At the r2SCAN+rVV10 and r2SCAN level, AlInTe$_3$ (space group Cc) (remark: signs depend on the cell's orientation) shows a piezoelectric strain coefficient (d31) of 0.8 pC/N, a piezoelectric strain coefficient (d32) of 3.8 pC/N, a piezoelectric strain coefficient (d33) of -2.0 pC/N and a piezoelectric strain coefficient (d35) of 0.3 pC/N.
At the r2SCAN level, delafossite AgLuO$_2$ shows a nearest neighbours (Ag–O) of 2.07 Å and a nearest neighbours (Lu–O) of 2.23 Å.
According to r2SCAN+SOC, holes in Y4Hf3O12 (space group P-1) (remark: The holes are so heavy that they may hop rather than move in bands, which the calculation assumes) has a Seebeck coefficient at 600 K (doping 1e+18 per cm³) of 822 μV/K, a Seebeck coefficient at 600 K (doping 1e+19 per cm³) of 624 μV/K, a Seebeck coefficient at 600 K (doping 1e+20 per cm³) of 425 μV/K and a Seebeck coefficient at 600 K (doping 1e+21 per cm³) of 229 μV/K.
According to HSE06+SOC, naldrettite (Pd$_2$Sb) has a undoped Seebeck coefficient with scattering by density of states (300 K) of -6 μV/K, a undoped Seebeck coefficient with scattering by density of states (600 K) of -11 μV/K and a undoped Seebeck coefficient with scattering by density of states (900 K) of -15 μV/K.
According to r2SCAN+U, GaCrB$_2$O$_6$ (space group R$\bar{3}$) has a rms displacement along one axis at 0 K (Ga) of 0.035 Å, a rms displacement along one axis at 0 K (Cr) of 0.035 Å, a rms displacement along one axis at 0 K (B) of 0.049 Å and a rms displacement along one axis at 0 K (O) of 0.050 Å.
At the r2SCAN level, Na2CaV4O12 (space group P4/nbm) shows a rms displacement along one axis at 0 K (Na) of 0.070 Å, a rms displacement along one axis at 0 K (Ca) of 0.049 Å, a rms displacement along one axis at 0 K (V) of 0.041 Å and a rms displacement along one axis at 0 K (O) of 0.064 Å.
At the r2SCAN level, Ca$_2$Sr$_2$BaF$_{10}$ (space group I4/mmm) (at 300 K) shows a median free path (heat carriers) of 11 nm, a median speed (heat carriers) of 2.5 km/s and a median lifetime (heat carriers) of 4.8 ps.
At the r2SCAN level, NbMg$_2$LaN$_4$ (space group Pmn2$_1$) shows an isochoric specific heat at 298 K of 0.447 J/(g K).
At the r2SCAN+SOC level, SrBa$_3$Si$_2$ (space group Pmc2$_1$) (remark: The undoped crystal's own electrons and holes change the coefficient by 10 μV/K or more up to 10¹⁹ per cm³ at 600 K and up to 10²⁰ at 900 K, and the second set's often at heavier doping and lower temperature too. Those values, of which some even have their sign reversed, hang on the gap, and on giving electrons and holes the same relaxation time. r2SCAN usually makes a gap too narrow. HSE06 gives these bands a gap of 0.60 eV) shows a undoped Seebeck coefficient with scattering by density of states (300 K) of -389 μV/K, a undoped Seebeck coefficient with scattering by density of states (600 K) of -267 μV/K and a undoped Seebeck coefficient with scattering by density of states (900 K) of -215 μV/K.
At the r2SCAN+SOC level, negative charge carriers (e⁻) in Ga$_2$SiSe (space group I$\bar{4}$2d) shows a Seebeck coefficient at 900 K (doping 1e+18 per cm³) of -652 μV/K, a Seebeck coefficient at 900 K (doping 1e+19 per cm³) of -456 μV/K, a Seebeck coefficient at 900 K (doping 1e+20 per cm³) of -269 μV/K and a Seebeck coefficient at 900 K (doping 1e+21 per cm³) of -123 μV/K.
At the r2SCAN level, Ca2CuRh3O8 (space group Cm) (at 300 K) shows a lattice thermal conductivity of 9.8 W/(m K), an isotopically pure lattice thermal conductivity of 9.8 W/(m K), a lattice thermal conductivity in 100 nm grains of 5.6 W/(m K), a lattice thermal diffusivity of 3.9 mm²/s, an isochoric heat capacity of 2.52 MJ/(m³ K) and a heat capacity weighted anharmonic linewidth percent of frequency of 0.90.
According to r2SCAN, Na4MgSi2Se6 (space group C2) has an electronic permittivity of 4.70, an ionic permittivity of 5.01, a refractive index of 2.17, a birefringence of 0.128, a reflectance below the gap of 0.136 and an electronic polarisability of 40.4 Å³ per formula unit.